Computed values

Crystal & Case & Theory & Remark & Stretched Ru-N bond length in the TS geometry (bond breaking) [Å] & net Bader charge of the adsorbate at the transition state [e] & Change in forward activation energy on including zero-point energy [eV] \\
\hline
the reaction Ru(Me-amd)2(CO)2* → Ru(Me-amd)(CO)2* + Me-amd* on Ru(0001) & Me-amd: N,N'-dimethylacetamidinate & rev-vdW-DF2 & DFT didn't follow the whole path & 2.71 & -0.79 & -0.01 \\